U2Fe3IrP4 (P-4m2) | r2SCAN meta-GGA | magnetic moment 0.00 μB/atom
orthorhombic Ruddlesden–Popper Ni₃La₄O₁₀ (Cmce) | r²SCAN+U | magnetic moment 0.24 μB/atom
WFeTe₂ (P3m1) | r²SCAN+rVV10 | magnetic moment 0.00 μB/atom
Ta2VO6 (P42/mnm) | r²SCAN+U | magnetic moment 0.00 μB/atom
paraelectric hexagonal MnYO₃ | r²SCAN+U | magnetic moment 0.00 μB/atom [measured: MnYO3 (hexagonal, P63cm): saturation moment per atom = 0.04 μB (in a saturating field, average per Mn over oxygen-deficient strained film on Al2O3 with coexisting ferromagnetic and antiferromagnetic regions, SQUID magnetometry)]
ReTlOCl₄ (C2/m) | r²SCAN+rVV10 | magnetic moment 0.00 μB/atom
MoCuTeO₆ (P2₁2₁2) | r²SCAN+rVV10 | magnetic moment 0.11 μB/atom
MnOF₂ (P2₁/c) | r2SCAN meta-GGA | magnetic moment 0.00 μB/atom
Cu₂LuO₄ (C2/c) | r2SCAN meta-GGA | magnetic moment 0.00 μB/atom
WGd₆O₁₂ (R-3) | r2SCAN meta-GGA | magnetic moment 0.00 μB/atom
BeFe₂Si (I4/mmm) | r2SCAN meta-GGA | magnetic moment 0.00 μB/atom
Ba3IrO7 (P4/mbm) | r2SCAN meta-GGA | magnetic moment 0.09 μB/atom
LuMn4P2 (P42/mnm) | r2SCAN meta-GGA | magnetic moment 0.00 μB/atom
CaCoSn (P4/nmm) | r²SCAN+rVV10 | magnetic moment 0.00 μB/atom
tetragonal FeBiO₃ | r²SCAN+U | magnetic moment 0.00 μB/atom [measured: FeBiO3 (perovskite): saturation moment per atom = 0.01 μB (in a saturating field, 5 K, weak ferromagnetism of canted antiferromagnet, epitaxial film, SQUID magnetometry)]
NiAs-type CrSe | r2SCAN meta-GGA | magnetic moment 2.00 μB/atom